Computed values

Compound  Space group  System  Functional  Result
AgCsPo  P4/nmm, #129  (001) in-plane biaxial strain of +2%  PBEsol+D3(BJ)-ATM+SOC  energy relative to the unstrained cell 2.572 meV/atom; mean in-plane stress, positive in tension 0.594 GPa
TiZnO3  Cmc21, #36  -1.5% [010] uniaxial strain  PBEsol  energy relative to the unstrained cell 1.173 meV/atom; uniaxial stress, positive in tension -2.404 GPa
RhMnHf2  P4/mmm, #123  +1.6% [110] uniaxial strain  SevenNet-l3i5 (machine-learned potential)  energy relative to the unstrained cell 0.646 meV/atom; uniaxial stress, positive in tension 0.763 GPa
AgAuCl6  P312, #149  +2.25% shear, axes [0001] and [1-100]  SCAN+rVV10  energy relative to the unstrained cell 0.390 meV/atom; shear stress 0.240 GPa